[HSE06] intermetallic LaYGa2 (P4/mmm, no. 123): D(E) averaged from about 0.4 eV below to about 0.4 eV above EF = 0.393 states/eV per atom
[PBEsol] intermetallic MnFeGa(110) surface (I4mm, no. 107), 7.3 Å film (remark: doubtful: the cells may be in different spin or electronic states, so their differences needn't come from the stated change): magnetic moment = 0.41 μB per atom
[MACE-MPA-0 (machine-learned potential)] Ag2HgGeS2Te2 (C2, no. 5): V/N = 28.3 Å3/atom
[AM05] LiNbO3-type LiReO3(11-20) surface, 5.1 Å film (remark: doubtful: it includes the strain energy of another functional's geometry): surface energy γ = 1.27 J/m^2